First-principles data

| formula | symmetry | system | theory | remark | result |
|---|---|---|---|---|---|
| reaction Pt(CH3)2(CO)2(g) + HCOOH(g) → Pt(s) + CO2(g) + 2 CO(g) + 2 CH4(g) | - | - | optB88-vdW//rev-vdW-DF2 | this method missed its lab check, putting depositions too far uphill | electronic reaction energy -0.84 eV; reaction free energy with each gas at 1 bar (200 °C) -2.70 eV; reaction free energy with each gas at 1 bar (300 °C) -3.05 eV; reaction free energy with each gas at 1 bar (400 °C) -3.39 eV |
| zinc(II) oxide | - | In-on-Zn substitution complexed with interstitial H, spin state with total moment 1 μB for defect charge +1 and 0 μB for defect charge 0, metastable form of the defect at charge 0 | HISS | one charge is never the lowest (negative U); the pair isn't bound at some charges; such barriers missed their lab check, and real ones can be far lower | classical capture barrier from the configuration-coordinate curves (electron capture at charge +1) 0.02 eV; Marcus capture barrier (electron capture at charge +1) 0.03 eV; classical capture barrier from the configuration-coordinate curves (hole capture at charge 0) 1.35 eV; Marcus capture barrier (hole capture at charge 0) 1.71 eV |
| [Sr(C2H5O7P2)(H2O)7]⁻ anion in water | - | dodecahedral, singlet, ligand bound by 1 phosphoryl O, protonated at alcohol O and phosphoryl O; ligand, in any protonation state: 1-hydroxyethane-1,1-diphosphonate | ωB97M-V/SMD//B3LYP-D4 with no outer waters | - | Wiberg bond order from Sr to the ligand's phosphoryl O 0.07; lowest Wiberg bond order from Sr to water 0.03; highest Wiberg bond order from Sr to water 0.05 |
| monoclinic HfO2 | P21/c | Pd on Hf's site, charge -3, spin 1/2, about C1 symmetry, nucleus: Hf with 7 O at 1.95 to 2.29 Å, 3.67 Å from the atom with the most spin | DD-PBE0 on HSE06 geometries | - | net spin on the atom (in its Voronoi cell) 0.007 electrons |
| β-Ga2O3 | C2/m | Sb on Ga's site, on the Ga site with 6 O neighbours at a mean 2.00 Å, net spin 0 μB at charge +2 and 1 μB at charge +1 | hybrid DFT (HSE06) | one charge is never the lowest (negative U); from an extrapolated curve; such values missed their lab check | relaxation energy (charge +1, from the geometry of charge +2) 0.95 eV; Huang Rhys factor (charge +1, from the geometry of charge +2) 19 |
| a 5-layer stack of H-MoTe2 in AbA BcB CaC AbA CaC stacking | - | sites lettered from the bottom, anions in capitals | HSE06 on r²SCAN+rVV10 geometries | not checked against measurements | valence band maximum relative to the vacuum above (at Γ) -5.126 eV; share of the valence band maximum on layer 1 from the bottom 0.00 %; share of the valence band maximum on layer 2 from the bottom 7 %; share of the valence band maximum on layer 3 from the bottom 33 %; share of the valence band maximum on layer 4 from the bottom 47 %; share of the valence band maximum on layer 5 from the bottom 12 % |
| bilayer of a-ZrO2 on top of a-Al2O3 | - | O atom (bonded to 2 Al at 1.74 Å and 1 Zr at 2.50 Å; 1.7 Å from the defect's centre; 1.8 Å into the amorphous Al2O3 from the interface) at an O vacancy (charge +2; 3.0 Å into the amorphous Al2O3 from the interface) in a stack | PBEsol ΔSCF on HSE06 geometries | atoms' shifts narrowly missed their lab check; one small model of the interface; includes a wider rearrangement of the stack; includes this model's interface dipole | core-level O 1s binding-energy shift (relative to the mean line inside the amorphous ZrO2 without the defect) 0.84 eV; initial-state part of the O 1s shift (relative to the mean line inside the amorphous ZrO2 without the defect) 0.00 eV; final-state (screening) part of the O 1s shift (relative to the mean line inside the amorphous ZrO2 without the defect) 0.84 eV |
| fluorite calcium fluoride | - | O-on-F substitution complexed with a vacant F site, lowest-energy configuration for each charge state | hybrid DFT (HSE06) | the supercell may bias an open shell's anisotropy; not checked against measurements | lowest principal value of the elastic dipole (positive if it expands the crystal) (charge +1, Fermi level at the valence band top) 1.0 eV; middle principal value of the elastic dipole (positive if it expands the crystal) (charge +1, Fermi level at the valence band top) 1.8 eV; highest principal value of the elastic dipole (positive if it expands the crystal) (charge +1, Fermi level at the valence band top) 1.8 eV |
| Ti2AlN | P63/mmc | Nb on Ti's site | DFT (r2SCAN) | - | Bader charge of Nb 0.75 e; magnetic moment of Nb 0 μB; relaxation volume 2.0 Å³; shortest Nb-N distance 2.16 Å; shortest Nb-Al distance 2.80 Å |
| Zn/RuAl(110) (single adatom, bare surface) | - | - | RPBE | the same calculation in r2SCAN+rVV10 missed its lab check on metal adatoms | adsorption energy from the free atom (negative if bound) -1.175 eV |
| clean Cu(111) surface after addition of 1.5 H/nm² | - | recoil ejection of Cu from the surface, kick along the outward normal to the Cu atom, which has 9 Cu-Cu and 1 Cu-H bonds to the surface and lies 0.96 Å below the highest atom, 0.66 nm² cell at 0 K, one trajectory after a recoil of 4.851 eV, the departing fragment being the kicked atoms with any ligands that hung on them, less any that have broken away | r²SCAN molecular dynamics | - | greatest force pulling the departing fragment back 1.85 eV/Å; rise of the departing fragment at the greatest force 2.14 Å |
| titanium at a Σ5 (001) twist grain boundary in face-centered cubic iridium | - | 1.35 at/nm² of solute | DFT (PBEsol) | the same calculation in r2SCAN missed its lab check | segregation energy from its most stable site in bulk Ir (negative if bound) (most stable site) -0.18 eV |
| surface reaction MoCl5_ads → MoCl4_ads + Cl_ads on Mo(321) with 16.2 × 10¹⁴ cm⁻² of preadsorbed B | - | slab cell with a surface area of 1.11 nm² | harmonic transition-state theory on RPBE//rev-vdW-DF2 | the search may have missed a lower arrangement of the layer; may be too fast, as any rise to the separated fragments isn't counted | log10 of the reaction probability per collision from the gas (300 °C) 0.0 |
| Ti–O bond scission in TiF3-OTi(OH)3, a molecular model of TiO2, via acidic hydrolysis with H3O⁺ in water | - | 3 extra explicit H2O, [etchant] = 1 M, hydrolysis pathway | ωB97M-V/SMD//B3LYP-D4 | this method missed its lab check; the metal has fewer neighbors than in many solids, so may react far more easily than its film; the metal may hold too few waters; ωB97M-V's barriers on metals are below measured ones; forms with a further bridge, which can be much lower, were left out | gas-phase electronic part of the Gibbs energy barrier at 25 °C 138.3 kJ/mol; continuum solvation part of the Gibbs energy barrier at 25 °C -77.3 kJ/mol; zero-point part of the Gibbs energy barrier at 25 °C -5.3 kJ/mol; thermal enthalpy part of the Gibbs energy barrier at 25 °C -0.2 kJ/mol; entropic (-TΔS) part of the Gibbs energy barrier at 25 °C -2.4 kJ/mol |
| BiSbTe3 | P2/m, #10 | Nb-on-Bi substitution, ordered structure, atoms exchanged with the bulk elements | rev-vdW-DF2 with HSE06 band edges | an unsure finite-size correction; not checked against measurements | formation energy with Fermi level in mid gap 0.48 eV; most stable charge with Fermi level in mid gap 2 e |
| the aqueous conversion of [Bi(C2H5O7P2)(H2O)4] (roughly pentagonal bipyramidal, singlet, ligand bound by 1 alcohol O and 2 phosphoryl O, protonated at phosphoryl O ×2) to [Bi(C2H5O7P2)(H2O)5] (dodecahedral, singlet, ligand bound by 3 phosphoryl O, protonated at alcohol O and phosphoryl O) | - | balanced by liquid water; ligand, in any protonation state: 1-hydroxyethane-1,1-diphosphonate | r²SCAN-D4/SMD//B3LYP-D4 with no outer waters | not checked against measurements | standard Gibbs energy change at 25 °C 5.3 kJ/mol |
| zircon (ZrSiO4) | - | interstitial H complexed with interstitial H, charge +1, spin 1/2, about C1 symmetry, nucleus: Zr with 8 O at 2.16 to 2.49 Å, with the most spin | PBEsol on HSE06 geometries | this charge is never the stable one | net spin on the atom (in its Voronoi cell) 0.518 electrons |
| the second transition state in the aqueous cleavage of the Si-O bond of Si(CH3)2-O in the ring Si(CH3)2O(SiH2O)3 (a cluster model of a low-k organosilicate) by HF2⁻ | - | 3 further explicit waters, etchant at 1 mol/L, associative path; at this point: Si-O breaks and H transfer | ωB97M-V/SMD//B3LYP-D4 | - | Si-O Wiberg bond order (bond to the leaving group) 0.27; intrinsic atomic orbital charge on the central Si 1.69 e; intrinsic atomic orbital charge on the leaving O -0.95 e |
| near-interface V_O–H defect in the Al2O3/Al0.25Ga0.75N(0001) stack | - | Al2O3/Al0.25Ga0.75N interface #1 (Ga-polar, (0001)), 0.8 Å on the amorphous Al2O3 side | TASK | one site in one model; the passivant doesn't stay bonded at the defect; a nearby site is lower; a lower state of another sort isn't counted; the same calculation in HSE06 missed its lab check | transition level above valence band of Al0.25Ga0.75N (+3/+1) 0.64 eV |
| amorphous multicomponent oxide with In, Ga and Zn cations in a mole ratio of 1:2:1 | - | O atom (bonded to 2 In, 1 Ga and 1 Zn; to 1 In, 1 Ga and 1 Zn without the defect; 3.73 Å from the defect) at interstitial H (charge -1; as a hydroxyl; nearest metals In at 2.5 Å, Zn at 2.6 Å, In at 2.7 Å, In at 2.7 Å and Zn at 2.8 Å) | DFT (r2SCAN) | such values missed their lab check; a learned potential made the glass; it may ionize in a larger cell; metals trap two of the electrons, and in HSE06 such forms are almost never as stable as charge +1; includes a lasting rearrangement of the glass | quadrupole coupling C_Q of ¹⁷O 3.57 MHz; field-gradient asymmetry η 0.83 |
| substitutional B on the Ni site in amorphous Ni55W45 | - | mean of the per-site values | DFT (r2SCAN) | not checked against measurements; a learned potential made the glass | substitution energy (against bulk B and bulk Ni) -0.02 eV |
| α-quartz SiO2(10-10) with 7.6 vicinal silanols per nm², after adsorbing 3.1 HF per nm² | - | reaction HF(g) → HF(surface, split or whole), 1.31 nm² cell | HSE06//r²SCAN+rVV10 | not checked against measurements | mean reaction energy (from zero up to this coverage) -0.66 eV; mean reaction energy (from 1.5 per nm² up to this coverage) -0.74 eV |
| silicon | Fd-3m, #227 | substitutional W on the Si site at a perfect screw dislocation, Burgers vector 1/2⟨110⟩, line along ⟨110⟩, core structure: glide set, reconstructed with a double period, one defect per 15.4 Å of line | DFT (r2SCAN) | this method missed its lab check | binding energy to the dislocation (positive if they attract, charge 0) 0.97 eV; binding energy to the dislocation (positive if they attract, charge -1) 1.10 eV |
| hydrogen-doped TiO2 in the anatase (I41/amd) structure (H on 3.12% of O sites, 1.8×10²¹ H atoms per cm³) | - | periodic neutral impurities, r2SCAN lattice of the undoped host | DFT (r2SCAN) | the same calculation in HSE06 missed its lab check | change from spin-orbit coupling in the optical effective mass (undoped host with as many electrons in rigid bands) 0.0 % |
| aluminum nitride | - | Re-on-Al substitution, spin state with total moment 1 μB for defect charge -1 and 0 μB for defect charge -2, metastable form of the defect at charge -1 | HISS | a lower electronic state was found; such values missed their lab check | relaxation energy (charge -1, from the geometry of charge -2) 0.94 eV; Huang Rhys factor (charge -1, from the geometry of charge -2) 32; effective phonon energy (charge -1, along the -1/-2 configuration coordinate) 25 meV; relaxation energy (charge -2, from the geometry of charge -1) 0.98 eV; Huang Rhys factor (charge -2, from the geometry of charge -1) 32; effective phonon energy (charge -2, along the -1/-2 configuration coordinate) 26 meV |
| sapphire (aluminium oxide) | - | Y-on-Al substitution complexed with a Zn-on-Al substitution, charge +2, spin 3/2, about C1 symmetry, nucleus: Y with 8 O at 2.07 to 3.02 Å, part of the defect, 3.04 Å from the atom with the most spin | r²SCAN on HSE06 geometries | the ground state is unsure | net spin on the atom (in its Voronoi cell) 0.014 electrons |
| HfO2 with the monoclinic P21/c structure, Be acceptors on 3.12% of the cation sublattice, O-site vacancies (1.56%) providing charge compensation | - | epitaxially strained to the (111) plane of the polar phase at -2% biaxial strain, in its own lowest-energy orientation, single Hf31BeO63 SQS | DFT (r2SCAN) | not checked against measurements; the monoclinic phase is strongly distorted | shortest edge of the pseudocubic cell 5.055 Å; middle edge of the pseudocubic cell 5.135 Å; longest edge of the pseudocubic cell 5.320 Å |
| bare TiN(100) | - | Cl atom (bonded to Al, and to Ti of the surface; one of 2 alike) of intact adsorbed AlMeCl2, coverage 0.86 per nm² | PBEsol ΔSCF on r²SCAN+rVV10 geometries | its lab check passed, but had no case like this | core-level Cl 2p3/2 binding energy (from the Fermi level, calibrated to one measured line) 199.99 eV |
| o-phase Hf0.5Zr0.5O2 MIM stack (TiN(111) electrodes, O excess of 5.6 atoms nm⁻²) | - | O atom (bonded to 1 Ti at 1.92 Å and 2 Zr at 2.00 to 2.06 Å; 2.5 Å from the defect's centre; 1.9 Å into the orthorhombic Hf0.5Zr0.5O2 from the electrode's outer plane that the polarization points away from) at interstitial N (1.4 Å outside the electrode's outer plane that the polarization points away from) in a stack | r²SCAN ΔSCF | atoms' shifts narrowly missed their lab check; one small model of the interface; the oxide has a head-to-head domain wall; includes a wider rearrangement of the stack; atoms move off their sites; the oxide's binding energies are probably too high | core-level O 1s binding energy (from the Fermi level, calibrated to one measured line) 530.07 eV |
| protonolysis reaction WCl6(g) + H2O2(g) → W(OOH)Cl5(g) + HCl(g) | - | - | ωB97X-D3(BJ) | - | W-O distance (new bond in the first product) 1.84 Å; W-O Mayer bond order (new bond in the first product) 1.39; Hirshfeld charge on the W in the first product 0.60 e; H-Cl distance (new bond in the second product) 1.28 Å; H-Cl Mayer bond order (new bond in the second product) 0.99 |
| gas-phase reaction between Ta(CH3)3Cl2 and GeH2 yielding the insertion product Ta(GeH2CH3)(CH3)2Cl2 | - | - | transition-state theory with Eckart tunneling on PW6B95-D3(BJ)//ωB97X-D3(BJ) | the same calculation in ωB97M-V missed its lab check on rates; part of the path wasn't followed, so the barrier may be higher; overstated, as the saddle lies below the reactants; may be far slower at low pressure | log10 of the rate constant in cm³ molecule⁻¹ s⁻¹ (100 °C, high-pressure limit) -11.9; log10 of the rate constant in cm³ molecule⁻¹ s⁻¹ (200 °C, high-pressure limit) -12.3; log10 of the rate constant in cm³ molecule⁻¹ s⁻¹ (300 °C, high-pressure limit) -12.5; log10 of the rate constant in cm³ molecule⁻¹ s⁻¹ (400 °C, high-pressure limit) -12.6 |
| clean (111) surface of rhodium | - | surface Rh atom (bonded to H and 9 Rh, and to Si of the adsorbate; 0.1 Å above the adsorbate-free surface's top heavy atom) beside reacted SiHCl3 (split into Cl2Si (on Rh), H (on Rh) and Cl (on Rh)), at a coverage of 1.01/nm² | RPBE ΔSCF on r²SCAN+rVV10 geometries | its lab check passed, but had no case like this; other products may be lower | core-level Rh 3d5/2 binding energy (from the Fermi level, calibrated to one measured line) 307.10 eV; core-level Rh 3d5/2 binding-energy shift (relative to the substrate's own line) -0.12 eV |